HgZnSTe in R3m, at 4 GPa / DFT-LDA / calculated band gap Eg: 0.0 eV
HfNb3O8 in Pmmm, +1.6% biaxial strain in the (001) plane, other dimensions held / DFT (PBE) / calculated band gap Eg: 0.0 eV
MgZnSe2 in P3m1, +2.25% uniaxial strain along [0001] / PBEsol+D3 / calculated band gap Eg: 1.7 eV
MgHgSeTe in R3m / HSE06 hybrid DFT / calculated band gap Eg: 1.0 eV